{"formula": "elemental ruthenium", "sg": "P63/mmc, no. 194", "case": "interstitial B paired with interstitial H, 96-atom host supercell", "xc": "RPBE on rescaled r2SCAN geometries", "remark": "not checked against measurements; only an order of magnitude, with no vibrational entropy", "log10 of the equilibrium association constant K = [XY]/([X][Y]) in dilute solution at 100 °C (pair and free-solute concentrations per host atom)": 0.6, "log10 of the equilibrium association constant K = [XY]/([X][Y]) in dilute solution at 400 °C (pair and free-solute concentrations per host atom)": 0.5}
{"formula": "B3-type GaN with cation-site occupancies of 16.7% Zn and 16.7% Ge", "case": "σ = 0, single SQS configuration, Ga32Zn8Ge8N48", "xc": "DFT-LDA", "remark": "not checked against measurements", "E − Ewz [meV per formula unit]": -14.7}
{"formula": "wurtzite aluminium nitride", "sg": "P63mc, no. 186", "case": "complex of a sulfur atom occupying a nitrogen lattice site and a boron atom occupying an aluminum lattice site (S_N–B_Al), charge -1, atom: Al with 3 N at 1.86 to 1.87 Å and 1 S at 2.17 Å, 2.2 Å from the defect", "xc": "r2SCAN meta-GGA", "ground-state q_Bader(Al) [e]": 2.37, "change in Al Bader charge relative to the perfect crystal [e]": -0.03}
{"formula": "amorphous InGaZnO4", "case": "reaction Zn-O + H2S → Zn-SH + H-O of one molecule with one Zn-O bond, at one 2.06 Å bond picked as typical, with the attacked Zn bonded to 5 O, and the leaving O to 1 Ga, 1 Zn and 2 In at angles of 95°, 104° and 125° to the bond", "xc": "PBE0-D3(BJ) on r2SCAN+rVV10 geometries", "remark": "a learned potential made the glass", "calculated supercell bandgap at the Γ point prior to insertion of the molecule [eV]": 3.24}
{"formula": "diamond (carbon)", "case": "substitutional indium impurity (In_C), charge 0, spin 1/2, about C3v symmetry, nucleus: C with 4 C at 1.49 to 1.56 Å, 1.49 Å from the atom with the most spin, mean of 3 alike", "xc": "DD-PBE0 on HSE06 geometries", "¹³C Fermi contact term a [MHz]": -15.7, "dipolar part of the ¹³C hyperfine interaction, (A∥ − A_iso)/2 [MHz]": 2.36, "site spin magnetisation (Voronoi-cell integration) [electrons]": 0.008}
{"formula": "beta-trisilicon tetranitride", "case": "interstitial iridium atom (Ir_i), charge 0, spin 1/2, about C1 symmetry, nucleus: Ir with 3 N at 2.23 to 2.43 Å and 1 Si at 2.34 Å, part of the defect and with the most spin", "xc": "DD-PBE0 on HSE06 geometries", "remark": "transition-metal guests' couplings missed their lab check; the orbital term is left out, and may be large; the isotropic part lacks core polarization", "anisotropic ¹⁹³Ir hyperfine constant b (A∥ = a + 2b) [MHz]": -14.5}
{"formula": "δ-ZnCl2(100)", "case": "reaction Zn(tfac)2* → Zn vacancy + Zn(tfac)2(g) (tfac = trifluoroacetylacetonate) at a top Zn atom (originally bonded to 4 Cl), 1.82 nm² cell", "xc": "HSE06-D3(BJ)//r2SCAN+rVV10", "remark": "not checked against measurements; a state may be metastable", "energy cost of releasing the etch product from the surface into the gas phase [eV]": 1.66}
{"formula": "amorphous InGaZnO_x (In/Ga/Zn molar ratio 4/1/1)", "case": "O atom (bonded to 2 In and 1 Ga; to 2 In, 1 Ga and 1 Zn without the defect; 2.37 Å from the defect) at an O vacancy (charge +2; the missing O was bonded to 4 In; nearest metals In at 2.2 Å, In at 2.4 Å, In at 2.5 Å, In at 2.7 Å and In at 3.6 Å)", "xc": "LAK on r2SCAN geometries", "remark": "such values missed their lab check; a learned potential made the glass", "oxygen-17 quadrupolar coupling C_Q [MHz]": 4.85}
{"formula": "the reaction Rh(C2H4)2(Cp)* → Rh(cyclo[CCHCHCHCH])(C2H4)2* + H* on Rh(211) precovered with 11.2 H per nm²", "case": "1.78 nm² cell", "xc": "harmonic transition-state theory on optB88-vdW//rev-vdW-DF2", "remark": "the same calculation in rev-vdW-DF2 missed its lab check on clean surfaces' barriers; may be too fast, as any rise to the separated fragments isn't counted", "log10 of the reactive sticking coefficient at 300 °C, neglecting site blocking by the layer": 0.0}
{"formula": "amorphous ternary oxide containing indium and zinc in a mole ratio of 1 to 5", "case": "O atom (of a hydroxyl; neighbours Zn at 1.99 Å (which has 4 O), Zn at 2.15 Å (4 O), Zn at 2.18 Å (5 O); H at 0.997 Å; 1.0 Å from the defect) at interstitial H (charge +1; as a hydroxyl; nearest metals Zn at 2.2 Å, Zn at 2.4 Å, Zn at 2.6 Å, Zn at 2.7 Å and In at 2.8 Å)", "xc": "LAK ΔSCF on r2SCAN geometries", "remark": "a learned potential made the glass; without the cell's charged background, about 0.2 eV higher per unit of positive charge", "O 1s core-level shift (CLS) from the mean O binding energy in the pristine film [eV]": 1.45}
{"formula": "wurtzite zinc monoxide", "sg": "P63mc, no. 186", "case": "complex of a sulfur atom occupying an oxygen lattice site and a silver atom occupying a zinc lattice site (S_O–Ag_Zn), charge 0, spin 1/2, about C3v symmetry, nucleus: Zn with 4 O at 1.97 to 2.02 Å, 4.69 Å from the atom with the most spin", "xc": "r2SCAN on HSE06 geometries", "CQ(⁶⁷Zn) [MHz]": 6.73, "site spin magnetisation (Voronoi-cell integration) [electrons]": 0.005}
{"formula": "bare Ir(111) surface", "case": "band of the antisymmetric C-H stretch of CH3 bonded to Si (6 modes per cell) at the reacting site before the step Cl* + SiMe3* → SiMe3Cl (earlier: SiMe3Cl dissociates at its bond to Cl), cell area 1.0 nm²", "xc": "rev-vdW-DF2", "remark": "not checked against measurements", "out-of-plane IR intensity per cell [km/mol]": 26}
{"formula": "the reaction Co(EtCp)2* → Co(cyclo[C(CHCH3)CHCHCHCH])(EtCp)* + H* on Si-terminated CoSi2(111) precovered with 2.7 N(CH3)2 per nm²", "case": "1.49 nm² cell", "xc": "r2SCAN+rVV10//rev-vdW-DF2", "remark": "the same calculation in rev-vdW-DF2 missed its lab check on clean surfaces' barriers", "activation barrier relative to the adsorbed reactant [eV]": 1.28, "transition-state energy referenced to the vapor-phase reactant [eV]": -0.19, "ΔETS relative to the clean surface (gas-phase reference for both) [eV]": 0.43}
{"formula": "amorphous InGaZnO_x (In/Ga/Zn molar ratio 1/1/2)", "case": "O atom (bonded to 2 In and 2 Ga; 3.09 Å from the defect) at an O vacancy with one H 3.1 Å away (charge -1; as H on metal; the missing O was bonded to 2 Ga and 1 Zn; the metals nearest to the vacant site are In at 1.8 Å, Zn at 2.1 Å, Ga at 2.7 Å, In at 3.0 Å and Ga at 3.1 Å)", "xc": "HSE06 on r2SCAN geometries", "remark": "such values missed their lab check; a learned potential made the glass; it may ionize in a larger cell; metals trap two of the electrons, and in HSE06 such forms are almost never as stable as charge +1", "oxygen-17 quadrupolar coupling C_Q [MHz]": 1.65}
{"formula": "gaseous Ti(vinyl)(NMe2)3", "case": "name: tris(dimethylamido)(vinyl)titanium", "xc": "binary-encounter-Bethe (BEB) theory on G0W0 levels//ωB97X-D3(BJ)", "remark": "not checked against measurements", "electron-impact total ionization cross section (TICS) at 70 eV [Å²]": 36.6, "electron-impact total ionization cross section (TICS) at 100 eV [Å²]": 35.4, "electron-impact total ionization cross section (TICS) at 200 eV [Å²]": 28.0, "electron-impact total ionization cross section (TICS) at 500 eV [Å²]": 16.4, "electron-impact total ionization cross section (TICS) at 1000 eV [Å²]": 9.91}
{"formula": "AlBrI* → AlBr* + I* on the Al-terminated D0₂₃ ZrAl3(110) surface", "xc": "r2SCAN+rVV10//rev-vdW-DF2", "remark": "the same calculation in rev-vdW-DF2 missed its lab check", "activation barrier relative to the adsorbed reactant [eV]": 0.15}
{"formula": "(001)-oriented polar orthorhombic ZrO2 (space group Pca2_1) between short-circuited (111)-oriented silver electrodes", "case": "8-cation-layer monodomain film, abrupt interfaces, face-centered cubic silver strained to match, cubic fluorite as the polarization reference", "xc": "RPBE on r2SCAN+rVV10 geometries", "remark": "the same calculation in r2SCAN+rVV10 missed its lab check; the electrode is strained by up to 5.3%; includes any change in the interface's bonding", "change in the interfacial barrier EC − EF on ferroelectric switching (P away from minus toward the electrode) [eV]": 0.04}
{"formula": "single Br atom on a pristine freestanding 1H-MoS2 monolayer", "xc": "rev-vdW-DF2 on r2SCAN+rVV10 geometries", "remark": "r2SCAN+rVV10 missed the one such barrier measured; bonds of the sheet break open; new bonds form within the sheet; the top may be in a higher spin state; partly strain, at r2SCAN+rVV10's lattice constant", "TS energy for crossing the sheet (free-atom reference) [eV]": 7.45, "relative energy at the transition state for passing through the sheet (reference ½ Br2) [eV]": 8.69}
{"formula": "H-adsorbed monolayer MoS2 at a coverage of 5.7 H nm⁻²", "case": "reaction 1/2 H2(g) → H(surface), 1.40 nm² surface cell", "xc": "rev-vdW-DF2//r2SCAN+rVV10", "remark": "not checked against measurements; a rebuilt layer, which a real surface needn't reach; its electronic state is in doubt", "coverage-averaged reaction energy, 0 → this coverage [eV]": 1.06, "coverage-averaged reaction energy, 2.9 nm⁻² → this coverage [eV]": 1.03}
{"formula": "cleavage of the SiHF-Si back bond (the Si-Si bond) by aqueous HF2⁻ and NH4⁺ on an edge of a ten-atom Si cluster capped with H, representing a Si(100) face", "case": "associative reaction path, 1 M etchant as a preformed complex, 3 added explicit waters", "xc": "ωB97M-V/SMD//B3LYP-D4", "remark": "this method missed its lab check; no saddle was found, so a constrained structure stands in for it", "electronic energy at the second saddle point (breaking Si···Si bond) with the separated reactants taken as zero [kJ mol⁻¹]": 5.4}
{"formula": "TaAl3", "sg": "I4/mmm", "case": "D022 structure, in biaxial tension in (100), equal strains in the plane, free along its normal", "xc": "r2SCAN meta-GGA", "remark": "past the first instability in r2SCAN", "tension-positive in-plane direct stress along [010] at the highest stress reached [GPa]": 14.2, "tension-positive in-plane direct stress at right angles to [010] at the highest stress reached [GPa]": 19.1, "shortest Ta–Al bond length at peak stress among bonds present in the unstrained crystal [Å]": 2.75, "d_max(Ta–Al) at peak stress over pairs that are neighbors at zero strain [Å]": 3.18, "smallest aluminum–aluminum separation at maximum stress between atoms that were neighbours at zero strain [Å]": 2.76, "max. Al-Al interatomic distance at max. stress (zero-strain neighbor list) [Å]": 3.12}
{"formula": "amorphous ternary oxide containing indium and zinc in a mole ratio of 5 to 1", "case": "In atom (bonded to 4 O and 1 H; to 5 O without the defect; 2.10 Å from the defect) at an O vacancy holding one H (charge +1; as H on metal; the missing O was bonded to 4 In; nearest metals In at 2.1 Å, In at 2.2 Å, In at 2.2 Å, In at 2.4 Å and In at 3.8 Å)", "xc": "r2SCAN meta-GGA", "remark": "not checked against measurements; a learned potential made the glass; includes a lasting rearrangement of the glass; without the cell's charged background, about 0.2 eV higher per unit of positive charge; with the core hole its sign may differ", "In 1s XPS binding energy shift (initial-state approximation) referenced to the mean of all In sites in the defect-free film [eV]": 0.14, "initial-state In 1s core-level binding energy shift relative to the same atom in the defect-free structure [eV]": 0.37}
{"formula": "zircon (ZrSiO4)", "case": "complex of an oxygen-site vacancy and a nitrogen atom occupying an oxygen lattice site (V_O–N_O), charge 0, spin 1/2, about Cs symmetry, nucleus: Zr with 1 N at 2.11 Å and 7 O at 2.14 to 2.34 Å, 3.55 Å from the atom with the most spin", "xc": "HSE06 hybrid DFT", "remark": "this charge is never the stable one; the isotropic part lacks core polarization", "b(⁹¹Zr) (axial hf coupling, A∥ = a + 2b) [MHz]": -4.17}
{"formula": "SiO2 on Si0.5Ge0.5(001) strained to Si", "case": "Si dangling bond (backed by two Si and one Ge, a centre of the Pb family) near the interface, 0.9 Å into the Si0.5Ge0.5 from interface 1, total charge 0, reaction: Si-F + H2O → Si-OH + HF", "xc": "HSE06 hybrid DFT", "remark": "one path at one site in one model; the reactants have a lower arrangement; not checked against measurements", "forward activation energy [eV]": 0.85, "reaction energy [eV]": -0.11}